Calculated properties

InGaZnO$_{4}$ in the amorphous phase, In atom (bonded to 5 O; 2.72 Å from the defect) at interstitial H (charge -1; as H on metal; nearest metals Zn at 1.6 Å, Zn at 1.8 Å, In at 2.7 Å, In at 2.7 Å and Zn at 3.2 Å)
functional: LAK on r²SCAN geometries
remark: such values missed their lab check, which had only other elements; a learned potential made the glass; usually not the lowest form at this charge; includes a lasting rearrangement of the glass
quadrupole coupling C_Q of ¹¹⁵In: -189 MHz